Simulation summary

reaction Ir(C2H4)2(acac)* → Ir(C2H4)(acac)* + C2H4* on Ir(111) precovered with 7.4 Si per nm², 1.61 nm² cell, acac: acetylacetonate
functional: r²SCAN+rVV10//rev-vdW-DF2
remark: the same calculation in rev-vdW-DF2 missed its lab check on clean surfaces' barriers; the surface itself rearranges
forward activation barrier from the adsorbed reactant: 1.07 eV
ETS − E(gas-phase reactant): -2.80 eV

decomposition of adsorbed acetylacetonate into CH3C(O)CHC(CH2)O* and H* on Al-terminated NiAl(100), acac: acetylacetonate
functional: r²SCAN+rVV10//rev-vdW-DF2
remark: the same calculation in rev-vdW-DF2 missed its lab check
forward activation barrier from the adsorbed reactant: 0.80 eV

reaction Ru(CO)5* → Ru(CO)4* + CO* on Al-terminated RuAl(100) whose surface already holds 6.2 CO per nm², 1.61 nm² surface supercell
functional: RPBE//rev-vdW-DF2
remark: the reactant is unbound in this method, so this means little; the top lies below the separated reactants or products
forward activation barrier from the adsorbed reactant: -0.03 eV

the reaction CF3C(O)CCO* → CC(CF3)O* + CO* on Rh(100)
functional: r²SCAN+rVV10//rev-vdW-DF2
remark: the same calculation in rev-vdW-DF2 missed its lab check
forward activation barrier from the adsorbed reactant: 0.53 eV

the reaction Zr(C2H4)CpCl2* → ZrCpCl2* + C2H4* on Al-terminated D023-ZrAl3(110)
functional: r²SCAN+rVV10//rev-vdW-DF2
remark: the same calculation in rev-vdW-DF2 missed its lab check
forward activation barrier from the adsorbed reactant: 0.09 eV

CH3NH2(ads) → CH2NH2(ads) + H(ads) on Ti5Si3(0001) with mixed Si/Ti termination
functional: RPBE//rev-vdW-DF2
remark: the program warned about an electronic state
forward activation barrier from the adsorbed reactant: 0.84 eV
ETS − E(gas-phase reactant): 0.00 eV

the reaction Ni(CO)4* → Ni(CO)3* + CO* on Si-terminated NiSi2(111) precovered with 5.2 I per nm², 1.15 nm² cell
functional: optB88-vdW//rev-vdW-DF2
remark: the same calculation in rev-vdW-DF2 missed its lab check on clean surfaces' barriers; only an estimate, as no saddle converged
forward activation barrier from the adsorbed reactant: 1.03 eV
ETS − E(gas-phase reactant): 0.53 eV

Si3H8(ads) → SiH3SiHSiH3(ads) + H(ads) on acac-precovered (2.6 nm⁻²) Co/Si-terminated CoSi(100), 1.56 nm² cell, acac: acetylacetonate
functional: RPBE//rev-vdW-DF2
remark: an adsorbate has partly split; it may split as it lands
forward activation barrier from the adsorbed reactant: 0.27 eV

the reaction SiClN(CH3)2* → SiN(CH3)2* + Cl* on Ni/Si-terminated NiSi(010) (axes b < a < c)
functional: r²SCAN+rVV10//rev-vdW-DF2
remark: the same calculation in rev-vdW-DF2 missed its lab check
forward activation barrier from the adsorbed reactant: 0.81 eV

splitting of surface-bound Si2H6 into adsorbed SiH3SiH2 and one hydrogen adatom on the silicon-terminated (112) face of tetragonal MoSi2 precovered with 6.5 bromine atoms per square nanometer, 1.24 nm² surface supercell
functional: r²SCAN+rVV10//rev-vdW-DF2
remark: the same calculation in rev-vdW-DF2 missed its lab check on clean surfaces' barriers; the surface itself rearranges; the layer has a lower arrangement that the search missed
forward activation barrier from the adsorbed reactant: 0.85 eV

COOH(ads) → CO2(ads) + H(ads) on C54-TiSi2(131) (Si/Ti termination, a < b < c)
functional: optB88-vdW//rev-vdW-DF2
remark: the same calculation in rev-vdW-DF2 missed its lab check
forward activation barrier from the adsorbed reactant: 0.45 eV

SiHCl3* → SiCl3* + H* on the Si-terminated TaSi2(10-12) surface with 7.9 CH3O/nm² preadsorbed, 1.53 nm² surface supercell
functional: rev-vdW-DF2
remark: this method missed its lab check on clean surfaces' barriers; the surface itself rearranges; the layer rearranges into a lower form than its reference; an adsorbed state may be short-lived; the layer has a lower arrangement that the search missed; counts from the reactant's rearranged layer; the search may have missed a lower arrangement of the layer; may include a further rebuilding of the surface; the barrier may be too low, as DFT didn't follow the whole path
forward activation barrier from the adsorbed reactant: 0.58 eV

SiH2F2(a) → SiH2F(a) + F(a) on the Si-terminated (110) face of Mo5Si3
functional: RPBE//rev-vdW-DF2
remark: it probably has a faster way to split
forward activation barrier from the adsorbed reactant: 1.50 eV
ETS − E(gas-phase reactant): 0.94 eV

the reaction BH3* → BH2* + H* on Mo(321) precovered with 1.8 acac per nm², 1.67 nm² cell, acac: acetylacetonate
functional: optB88-vdW//rev-vdW-DF2
remark: the same calculation in rev-vdW-DF2 missed its lab check on clean surfaces' barriers; the layer has a lower arrangement that the search missed
forward activation barrier from the adsorbed reactant: 0.06 eV
reverse barrier referenced to the products adsorbed separately: 0.60 eV

SiH2Cl2(ads) → SiHCl2(ads) + H(ads) on Mo3Si(110) (Si termination, Cl precoverage 8.9 nm⁻²), 1.35 nm² surface supercell
functional: r²SCAN+rVV10//rev-vdW-DF2
remark: the same calculation in rev-vdW-DF2 missed its lab check on clean surfaces' barriers; it may split as it lands; the barrier may be too low, as DFT didn't follow the whole path
forward activation barrier from the adsorbed reactant: 2.03 eV

Hf(NH)Cl2(ads) → Hf(NH)Cl(ads) + Cl(ads) on HfN(100) with mixed Hf/N termination
functional: RPBE//rev-vdW-DF2
forward activation barrier from the adsorbed reactant: 0.50 eV

the reaction Ta(NH2)Cp(CO)2* → TaCp(CO)2* + NH2* on N-terminated ε-TaN(10-11)
functional: RPBE//rev-vdW-DF2
remark: further bonds break past the saddle
forward activation barrier from the adsorbed reactant: 0.43 eV

RuCl2(CO)3* → RuCl2(CO)2* + CO* on Ru(0001) with 7.9 CO/nm² preadsorbed, 1.02 nm² surface supercell
functional: RPBE//rev-vdW-DF2
remark: the reactant is unbound in this method, so this means little
forward activation barrier from the adsorbed reactant: 0.79 eV

reaction HfCpCl2* → HfCl2* + (Cp)* on Si-terminated HfSi(210) (axes b < c < a)
functional: rev-vdW-DF2
remark: this method missed its lab check; DFT didn't follow the whole path
forward activation barrier from the adsorbed reactant: 1.42 eV

formation of CH3* and H* from CH4* on the Al/Co-terminated CoAl(110) slab with AlCl preadsorbed at a surface density of 4.4 nm⁻², 0.91 nm² surface supercell
functional: r²SCAN+rVV10//rev-vdW-DF2
remark: the same calculation in rev-vdW-DF2 missed its lab check on clean surfaces' barriers; the program warned about an electronic state; the slab's lower magnetic state isn't used
forward activation barrier from the adsorbed reactant: 0.62 eV

Si2Cl6* → SiCl2SiCl3* + Cl* on the Si-terminated CoSi2(111) surface with 1.8 PF3/nm² preadsorbed, 1.12 nm² surface supercell
functional: optB88-vdW//rev-vdW-DF2
remark: the same calculation in rev-vdW-DF2 missed its lab check on clean surfaces' barriers
forward activation barrier from the adsorbed reactant: 1.17 eV
ETS − E(gas-phase reactant): 0.34 eV
transition-state energy relative to that on the clean surface, both referenced to the gas phase: 0.05 eV

the reaction ScCp3* → ScCp2* + (Cp)* on Al/Sc-terminated Al3Sc(111) precovered with 15.3 Al per nm², 2.03 nm² cell
functional: RPBE//rev-vdW-DF2
remark: the surface itself rearranges; the layer rearranges into a higher form than its reference, and a lower one may exist; only an estimate, as no saddle converged
forward activation barrier from the adsorbed reactant: 0.83 eV
ETS − E(gas-phase reactant): 0.92 eV

reaction Al(CH3)2(Cp)* → Al(CH3)2* + (Cp)* on Al/Cu-terminated θ-CuAl2(101)
functional: optB88-vdW//rev-vdW-DF2
remark: the same calculation in rev-vdW-DF2 missed its lab check
forward activation barrier from the adsorbed reactant: 0.37 eV
ETS − E(gas-phase reactant): -0.93 eV

the reaction TaI* → Ta* + I* on Al-terminated Al3Ta(110) precovered with 17.2 Al per nm², 1.4 nm² cell
functional: rev-vdW-DF2
remark: this method missed its lab check on clean surfaces' barriers; the surface itself rearranges; an adsorbed state may be short-lived; the barrier may be far too high, as the path may not begin at the reactant's lowest pose; only an estimate, as no saddle converged; the top lies below the separated reactants or products
forward activation barrier from the adsorbed reactant: 0.54 eV
reverse barrier referenced to the products adsorbed separately: -0.22 eV